Computed values

When CaSn₂ in No. 164 (+3% [112̄0] uniaxial strain) is calculated with HSE06, the computed band gap is 0.00 eV.

We ran MACE-MPA-0 (machine-learned potential) on Li₂BaCaP₂ in No. 164 and found that its lowest optical phonon at the zone centre (negative if imaginary) is 85.65 cm⁻¹.

When Ni₆AlSi in No. 123 is calculated with optB88-vdW, the density of states within about 0.2 eV of the Fermi level is 0.915 states/eV per atom, the spin polarisation near the Fermi level is -28.16 % and the largest spin moment on one atom is 0.149 μB.

We ran PBEsol on TaNbPd2 in P4/mmm and found that its resistivity at 300 K is 14.0 μΩ cm.

When Hf₃GeC in No. 63 (lattice parameters set to Hf₃SiC values) is calculated with r2SCAN, the density of states within about 0.2 eV of the Fermi level is 0.447 states/eV per atom.

When Li₂CdSnTe₄ in No. 121 is calculated with SOGGA11, the computed smallest direct gap is 1.506 eV.

When Ag₂TlPBr₆ in No. 148 is calculated with PBEsol, the computed smallest direct gap is 1.825 eV.

We ran PBEsol on In₃Al₂GaN₆ in No. 12 (remark: without LO-TO splitting) and found that its highest zone-center phonon frequency is 593 cm⁻¹.

When InGaB2N4 in I-42m (+1.6% uniaxial strain along [001]) is calculated with WC, the computed smallest direct gap is 1.992 eV.

We ran r²SCAN+D4 on CaCdF₄ in No. 123 and found that its energy of mixing from CaF2 and CdF2 in the Fm-3m structure is 3.317 meV/atom.

When NiNbP₂ in No. 194 (lattice parameters set to NiMoP₂ values) is calculated with r2SCAN, the density of states within about 0.2 eV of the Fermi level is 0.375 states/eV per atom.

When tetragonal KN₃ in No. 140 is calculated with r²SCAN+D3(BJ), the static dielectric constant is 5.0. Experiment gives KN3 (I4/mcm) a static permittivity of 6.9.